Calculated properties

We ran r2SCAN meta-GGA on Ti2TaAu2N2 (space group R-3m) and found that its volume is 13 Å³/atom. When Sr8Cu4(AsO4)7(CO3)F (space group Pm) is calculated with r2SCAN+U, the magnetic moment is 0.0 μB/atom. We ran r2SCAN meta-GGA on Th₁₃N₁₄ (space group P-1) and found that its computed band gap is 0.0 eV. When FeSn(BO₃)₂ (space group R-3) is calculated with r2SCAN+U, the bulk modulus is 162 GPa. When Li₆Cu₄Zn₄BeSi₅S₂₀(101) surface (space group I-4) is calculated with r2SCAN meta-GGA, the surface energy is 0.7 J/m2. When Lu₄Hf₃S₁₂ (space group P-3) is calculated with r2SCAN+D4, the density is 6.05 g/cm³. We ran HSE06 hybrid DFT on Eu₄WO₇ (space group P2₁) and found that its magnetic moment is 2.3 μB/atom. When Be₄B₆O₁₃ (space group R3m) is calculated with HSE06 (on a learned potential's structures, which DFT didn't relax again where its forces were small, with any size correction from that potential's own relaxations, and in HSE06's lattice), the migration barrier for interstitial Cu along the easiest path, by HSE06 is 4.00 eV. When Ta₂IrAl₃ (space group P6₃/mmc) is calculated with r2SCAN meta-GGA, the magnetic moment is 0.0 μB/atom. When Zr₅NiSb₃ (space group P6₃/mcm) is calculated with r2SCAN meta-GGA, the bulk modulus is 124 GPa. When Mg₇PtV₁₆O₄₈(001) surface (space group P-1) is calculated with r2SCAN meta-GGA, the surface energy is 0.7 J/m2. We ran r2SCAN meta-GGA on the (10-12) surface of LuHf2B6 (space group R-3m) and found that its surface energy is 3.1 J/m2. We ran r2SCAN meta-GGA on NdIr₂Si₂(112) surface (space group P4/nmm) and found that its work function is 4.1 eV. We ran rev-vdW-DF2 on Ba2Pt (space group R-3m) and found that its volume is 43 Å³/atom. When an Al-for-Si substitution (Al_Si) in Mg₂SnSiP₄ (space group Pc) is calculated with r2SCAN+rVV10, against HSE06's band edges, the defect's donor level, below the conduction-band bottom is 2.26 eV, the Al's acceptor level above the valence-band top is 0.25 eV and the defect's deepest level, from the nearer band edge is 0.25 eV. We ran r2SCAN meta-GGA on SrMg₂AlN₃ (space group Pnnm) and found that its magnetic moment is 0.0 μB/atom.